Calculated properties

1. MoTe₂ in P6̄m2, 2D slab, 3-layer: TASK calculated band gap 1.15 eV [measured: MoTe2 (phase not stated): optical gap 1.1 eV (monolayer, direct gap)]
2. Nb₃Ir₄Zn(1 1 0) in P4/mmm, 4.0 Å thick layer: HSE12 work function 4.53 eV
3. Sc3In2AlN6 in P2/m, neutral In vacancy, 24-atom cell: DFT (r2SCAN) mean outward shift of the defect site's first shell of neighbours 0.099 Å, largest shift of a host atom 0.134 Å
4. GaB₂P₃ in P3m1, Mg substituting for Ga (Mg_Ga) (site 1 of 2), on 1 of 8 sublattice sites: PET-OMAD-S+D3(BJ) (machine-learned potential) substitution energy 0.23 eV
5. Ti₆O in C2/m, Cl substituting for O (Cl_O), on 1 of 4 sublattice sites: hybrid DFT (HSE06) density of states within about 0.4 eV of the Fermi level 0.533 states/eV per atom
6. Sn₂HgS₃(1 0 0) in I4/mmm, 5.9 Å thick layer: HSE03+SOC (remark: doubtful: this k-mesh is coarse for a metal) work function 4.60 eV
7. Zr₂MoB₆ in P6/mmm: DFT (PBEsol) bulk modulus 268 GPa
8. Ag₂In in Pnma: hybrid DFT (HSE06) (remark: doubtful: it includes the strain energy of another functional's geometry) formation energy -0.06 eV per atom